1. TiSiC2 (Pmc21), (010) surface, 11.9 Å film: WC ionisation energy 3.66 eV
2. ordered Rb0.6Li0.4I(010) surface (Immm, #71), 12.2 Å thin film: hybrid DFT (HSE06) ionisation energy 6.02 eV
3. Sn2S3Se, sheet: hybrid DFT (HSE06) ionisation energy 7.11 eV
4. YAgS2, (001) film, about 12 Å thick (on the ordered crystal's own axes), with Te for the outermost S: OFR2 ionisation energy 5.58 eV
5. HgZrS2(11-20) surface (R-3m, #166), 3.6 Å thin film: hybrid DFT (HSE06) ionisation energy 6.08 eV
6. beta-CrRbCl3(100) surface (C2/m, #12), 12.0 Å thin film: AM05 (remark: not the ground state) ionisation energy 3.27 eV
7. CdRb2Cl2Br2(001) surface (I4/mmm, #139), 8.4 Å thin film: DFT (r2SCAN) ionisation energy 6.22 eV
8. Cs2AsF5(100) surface (I4mm, #107), 13.2 Å thin film: hybrid DFT (HSE06) ionisation energy 7.03 eV
9. Zn2BeTe3, (100)-oriented film, around 8 Å thick, {110} surface in the parent cubic setting, substitutional Se on the outermost Te sites: HISS ionisation energy 6.20 eV
10. BiSrCsBr6(11-20) surface (P312, #149), 11.5 Å thin film: DFT (PBEsol) ionisation energy 6.47 eV
11. HfSn3S4Se4 (Cm), sheet, 1 layer: HSE06+D3 ionisation energy 6.81 eV
12. Al2Si2P3Br3 (P31m, #157), 2D sheet, 2L: HSE06+D3 (remark: doubtful) ionisation energy 6.65 eV
13. ordered HgSe0.4Te0.6(100) surface (I-4m2, #119), 4.5 Å thin film: DFT (PBEsol) ionisation energy 5.06 eV
14. Ag2AuVS4 (I-42m), (100) surface, 11.1 Å film: DFT (PBEsol) ionisation energy 5.92 eV
15. HfBa2Se4(100) surface (I4/mmm, #139), 10.2 Å thin film: hybrid DFT (HSE06) ionisation energy 5.00 eV
16. CoScP(010) surface (Pnma, #62), 3.7 Å thin film: DFT (r2SCAN) ionisation energy 3.35 eV
17. Sr3AsBi (Pmmn), (100) surface, 9.6 Å film: DFT (r2SCAN) ionisation energy 4.00 eV
18. Cd2MgSe2Te(11-20) surface (P3m1, #156), 4.4 Å thin film: DFT (PBEsol) ionisation energy 5.80 eV
19. AgAt(110) surface (F-43m, #216), 14.1 Å thin film: DFT (PBEsol) (remark: doubtful: the cells may differ in a second way, such as a distortion that only some of them made, so their differences needn't come from the stated change) ionisation energy 5.36 eV
20. ordered MoSe1.6Te0.4 (Cm, #8), 2D sheet, 2L: DFT (r2SCAN) ionisation energy 5.17 eV
21. Sn3Ge2Si(100) surface (I-4m2, #119), film thickness: 8.6 Å, termination: H: DFT (PBEsol) ionisation energy 4.50 eV
22. ordered Ge0.4Si0.6(001) surface (C2/c, #15), film thickness: 9.3 Å, termination: H: DFT (r2SCAN) ionisation energy 4.96 eV
23. Zn4STe3 (I-42m), (100) surface, 5.9 Å film: DFT (r2SCAN) ionisation energy 5.73 eV
24. C3NH5Br (P-1, #2), 2D sheet, 2L: HISS ionisation energy 7.95 eV
25. SbP (R3m, #160), 2D sheet, 2L: TASK (remark: doubtful) ionisation energy 3.11 eV
26. SrCaGe (P4/nmm), (100) surface, 12.2 Å film: PBEsol+D3(BJ) ionisation energy 2.87 eV
27. PtCoLa2O6(010) surface (P2_1/c, #14), 11.6 Å thin film: HISS ionisation energy 6.24 eV
28. CuLi5O4, (100)-oriented film, thickness: approx. 10 Å, indexing: ordered cell: hybrid DFT (HSE06) ionisation energy 5.29 eV
29. ordered Cd0.2Zn0.8Te(100) surface (I-4, #82), 9.7 Å thin film: DFT (r2SCAN) ionisation energy 5.48 eV
30. ordered Hg0.2Zn0.8Se0.2Te0.8(010) surface (Cm, #8), 8.6 Å thin film: DFT (PBEsol) ionisation energy 5.24 eV
31. Mg2GeSi2O8(001) surface (C2/m, #12), 7.6 Å thin film: MS1 ionisation energy 6.93 eV
32. IrSbP (P21/c), (010) surface, 6.2 Å film: DFT (LDA) ionisation energy 5.21 eV